First-principles data

Crystal  Symmetry  Method  Result
ScCu5Zn2  P4/mmm  r2SCAN  nearest neighbours (Cu–Cu) 2.50 Å; nearest neighbours (Cu–Zn) 2.50 Å; nearest neighbours (Sc–Cu) 2.67 Å
YScC  P21/m  r2SCAN+rVV10  nearest neighbours (Sc–C) 2.29 Å; nearest neighbours (Y–C) 2.46 Å
RbLiPbSe2  C2/m  r2SCAN+rVV10  nearest neighbours (Li–Se) 2.56 Å; nearest neighbours (Pb–Se) 2.75 Å; nearest neighbours (Rb–Se) 3.37 Å
Na6Be8O11  P-1  r2SCAN  nearest neighbours (Be–O) 1.53 Å; nearest neighbours (Na–O) 2.28 Å
MnTi2O4  I41/a  r2SCAN+U  nearest neighbours (Ti–O) 2.00 Å; nearest neighbours (Mn–O) 2.06 Å
In3HfBr7  Cm  r2SCAN+rVV10  nearest neighbours (Hf–Br) 2.60 Å; nearest neighbours (In–Br) 2.88 Å
Pd2N2F3  C2/m  r2SCAN+rVV10  nearest neighbours (N–N) 1.11 Å; nearest neighbours (Pd–N) 1.93 Å; nearest neighbours (Pd–F) 2.04 Å
HZO  P21  r2SCAN  nearest neighbours (Hf–O) 2.03 Å; nearest neighbours (Zr–O) 2.04 Å